Computed values

## amorphous Hf90Al5La5 oxide
r2SCAN with HSE06's shift results
remark: a learned potential made the glass
calculated optical band gap E_g from the Tauc plot: 5.52 eV
optical constant n at 633 nm: 2.068

## Al21.6Si12Y6.4O48N12 glass
r2SCAN with HSE06's shift results
remark: a learned potential made the glass
calculated optical band gap E_g from the Tauc plot: 4.97 eV
optical constant n at 633 nm: 1.771

## SiSe glass
r2SCAN with HSE06's shift results
remark: a learned potential made the glass; this method failed a lab check: Tauc gap, between like materials
calculated optical band gap E_g from the Tauc plot: 1.87 eV

## Zn19.5Si11.3W6.8O62.4 glass
r2SCAN with HSE06's shift results
remark: a learned potential made the glass
calculated optical band gap E_g from the Tauc plot: 4.16 eV
optical constant n at 633 nm: 1.800

## amorphous Ta78Si22 oxide
r2SCAN with HSE06's shift results
remark: a learned potential made the glass
calculated optical band gap E_g from the Tauc plot: 4.82 eV
optical constant n at 633 nm: 1.974

## Al21.5Y9.2Si7.7O61.5 glass
r2SCAN with HSE06's shift results
remark: a learned potential made the glass
calculated optical band gap E_g from the Tauc plot: 5.99 eV
optical constant n at 633 nm: 1.710

## Si19.6K11.8Ge7.8O60.8 glass
r2SCAN with HSE06's shift results
remark: a learned potential made the glass
calculated optical band gap E_g from the Tauc plot: 5.35 eV
optical constant n at 633 nm: 1.505

## Y14.5Si12.9Al11.8O51.7N9.1 glass
r2SCAN with HSE06's shift results
remark: a learned potential made the glass
calculated optical band gap E_g from the Tauc plot: 5.22 eV
optical constant n at 633 nm: 1.824